DFT results

Q: What does r2SCAN+rVV10//rev-vdW-DF2 give for the reaction Ru(cymene)(chd)* + O* → Ru(cymene)* + cyclo[CH(O)CH2CH2CHCHCH]* on Ru(10-15) (chd: 1,3-cyclohexadiene, cymene: p-cymene) (remark: this method puts whole depositions too far uphill)?
A: The energy of reaction with all species adsorbed separately is 0.50 eV.

Task: estimate the r2SCAN+rVV10//rev-vdW-DF2 result for the reaction cyclo[CH(O)CH2CH2CHCHCH2CH2CH]* + O* → cyclo[C(O)CH2CH2CHCHCH2CH2CH]* + OH* on Cu(111) (remark: not checked against measurements).
Answer: energy of reaction with all species adsorbed separately -0.91 eV

Task: estimate the optB88-vdW//r2SCAN+rVV10 result for the reaction InCp → C5H4In* + H* (by C-H scission; InCp = (cyclopentadienyl)indium) on clean Mo(110) surface (1.12 nm² cell) (remark: not checked against measurements).
Answer: ΔE, separated reactants → adsorbed products -2.82 eV

Task: estimate the rev-vdW-DF2//r2SCAN+rVV10 result for the reaction [C5H13O2Si]* + Mo(PhEt)2 → [C5H13O2Si]Mo(PhEt)* + PhEt (Mo(PhEt)2 = bis(ethylbenzene)molybdenum) at a full inhibitor layer of trimethoxy(propyl)silane (bound by Si(nPr)(OMe)3 + H* → SiC5H13O2* + CH4O; 2.8 per nm²), less one molecule per cell, on amorphous SiO2 surface with an OH density of 4.1 nm⁻² (1.45 nm² cell) (remark: not checked against measurements; one patch of a glass that a learned potential made; the slab has a lower form).
Answer: reaction energy between isolated reactants and isolated products 2.05 eV

Task: estimate the r2SCAN+rVV10//rev-vdW-DF2 result for CH3C(C)O(ads) → CH3CO(ads) + C(ads) on Ir(111) (remark: not checked against measurements).
Answer: energy of reaction with all species adsorbed separately -0.36 eV

Q: What does RPBE//rev-vdW-DF2 give for CH3C(CH3)NH* → CH3C(CH3)N* + H* on the Si-terminated (10-11) surface of hexagonal MoSi2 (remark: not checked against measurements)?
A: The energy of reaction with all species adsorbed separately is -0.32 eV.

Task: estimate the RPBE//rev-vdW-DF2 result for the reaction TiCl2* + H* → TiCl* + HCl* on Si-terminated C54-TiSi2(111) (remark: this method puts whole depositions too far uphill).
Answer: energy of reaction with all species adsorbed separately 0.85 eV

Task: estimate the r2SCAN+rVV10//rev-vdW-DF2 result for the reaction CH2CHCHO* + O* → CH2CHCO* + OH* on Rh(111) (remark: not checked against measurements; the slab's lower magnetic state isn't used).
Answer: energy of reaction with all species adsorbed separately 0.01 eV

Q: What does r2SCAN+rVV10 give for the reaction [C5H7O2]* + Ru(dmbd)(CO)3 → [C5H7O2]Ru(dmbd)(CO)2* + CO (Ru(dmbd)(CO)3 = tricarbonyl(2,3-dimethylbutadiene)ruthenium) at a full inhibitor layer of acetylacetone (enol) (bound by Hacac + NH2* → C5H7O2* + NH3; 3.4 per nm²), less one molecule per cell, on amorphous Si3N4 with 4.3 NH2 and 4.3 NH per nm² (1.16 nm² cell) (remark: not checked against measurements; its edge-sharing tetrahedra may be unusually reactive; one patch of a glass that a learned potential made; the slab has a lower form)?
A: The ΔE, separated reactants → adsorbed products is 0.56 eV and the reaction energy between isolated reactants and isolated products is 0.73 eV.

Task: estimate the r2SCAN+rVV10 result for the reaction Al (adatom) + Ga (top layer) → Al (top layer) + Ga (adatom) (an adatom's exchange into the top layer) on clean GaSb(110) (1.58 nm² cell) (remark: not checked against measurements).
Answer: reaction energy, E(products) − E(reactants) -0.35 eV

Task: estimate the optB88-vdW//r2SCAN+rVV10 result for the reaction O-H* + EtI → O-C2H5* + HI (EtI = iodoethane) on amorphous Al2O3 surface with an OH density of 7.2 nm⁻² (1.11 nm² cell) (remark: not checked against measurements; one patch of a glass that a learned potential made; other bonds change too; the slab has a lower form).
Answer: ΔE, separated reactants → adsorbed products 0.08 eV, reaction energy between isolated reactants and isolated products 0.32 eV and ΔE_des (gaseous product) 0.25 eV

Q: What does r2SCAN+rVV10//rev-vdW-DF2 give for the reaction C2H5* → CH3CH* + H* on Ru/Si-terminated CsCl-type RuSi(110) (remark: not checked against measurements)?
A: The energy of reaction with all species adsorbed separately is 0.33 eV.